Simulation summary

We ran r²SCAN+rVV10 on AcLaAs₂ (R3̄m, No. 166) and found that its states at Fermi level with spin-orbit coupling is 0.004 per eV per atom.

We ran r²SCAN on Sn₃InBa (Cmcm, No. 63) and found that its states at Fermi level with spin-orbit coupling is 0.38 per eV per atom.

When Cu₂Pt₃Pd₃ (Pmmm, No. 47) is calculated with r²SCAN, the states at Fermi level with spin-orbit coupling is 0.92 per eV per atom.

We ran r²SCAN on Os₃AcTl₂O₁₂ (R3̄m, No. 166) and found that its states at Fermi level with spin-orbit coupling is 0.38 per eV per atom.

When In₄HfMg₂ (Cmmm, No. 65) is calculated with r²SCAN, the states at Fermi level with spin-orbit coupling is 0.36 per eV per atom.

When GaIn₃Pt₂Sc₂ (Cm, No. 8) is calculated with r²SCAN, the states at Fermi level with spin-orbit coupling is 0.39 per eV per atom.

When ordered NbTe₁.₅S₀.₅ (P3m1, No. 156) is calculated with r²SCAN+rVV10, the states at Fermi level with spin-orbit coupling is 0.49 per eV per atom.

We ran r²SCAN on Nb₅Si₂Sb (I4/mcm, No. 140) and found that its states at Fermi level with spin-orbit coupling is 0.50 per eV per atom.

When Ba3GaI2 (C2/m) is calculated with r²SCAN+rVV10, the states at Fermi level with spin-orbit coupling is 0.36 per eV per atom.

We ran r²SCAN on InPt₈ (I4/mmm, No. 139) and found that its states at Fermi level with spin-orbit coupling is 1.02 per eV per atom.

We ran r²SCAN on MnPt12Sn3 (P4/mmm) and found that its states at Fermi level with spin-orbit coupling is 0.45 per eV per atom.

When Ga₂IrCo₃Mn₂ (P4̄m2, No. 115) is calculated with r²SCAN, the states at Fermi level with spin-orbit coupling is 0.70 per eV per atom.

When SnAm₂S₅ (Pbam, No. 55) is calculated with r²SCAN, the states at Fermi level with spin-orbit coupling is 0.88 per eV per atom.

When InAuAg₆ (P6̄m2, No. 187) is calculated with r²SCAN, the states at Fermi level with spin-orbit coupling is 0.23 per eV per atom.

When D022 Ni₃W is calculated with r²SCAN, the states at Fermi level with spin-orbit coupling is 0.65 per eV per atom and the cohesive energy with spin-orbit coupling is 5.36 eV/atom.

When Ir₅Sr₂Ge₄ (Fmmm, No. 69) is calculated with r²SCAN, the states at Fermi level with spin-orbit coupling is 0.38 per eV per atom.

We ran r²SCAN on Pt₂IrMg₄ (R3̄m, No. 166) and found that its states at Fermi level with spin-orbit coupling is 0.29 per eV per atom and its cohesive energy with spin-orbit coupling is 3.95 eV/atom.

We ran r²SCAN+rVV10 on Bi₂RhCa₆ (P6̄2m, No. 189) and found that its states at Fermi level with spin-orbit coupling is 0.27 per eV per atom.

When Pt₂ScSi₂ (C2/m, No. 12) is calculated with r²SCAN, the states at Fermi level with spin-orbit coupling is 0.30 per eV per atom and the cohesive energy with spin-orbit coupling is 5.70 eV/atom.

When SnRhZnS₄ (Imma, No. 74) is calculated with r²SCAN, the states at Fermi level with spin-orbit coupling is 0.28 per eV per atom.

When CoNiZnSn (F-43m) is calculated with r²SCAN, the states at Fermi level with spin-orbit coupling is 0.26 per eV per atom.

When InPd₃Sb₂ (P2₁/m, No. 11) is calculated with r²SCAN, the states at Fermi level with spin-orbit coupling is 0.32 per eV per atom.

We ran r²SCAN on Au₇Pt (Fm3̄m, No. 225) and found that its states at Fermi level with spin-orbit coupling is 0.29 per eV per atom.

When ordered Ta₀.₅Nb₀.₅Mo (P4/mmm, No. 123) is calculated with r²SCAN, the states at Fermi level with spin-orbit coupling is 0.54 per eV per atom.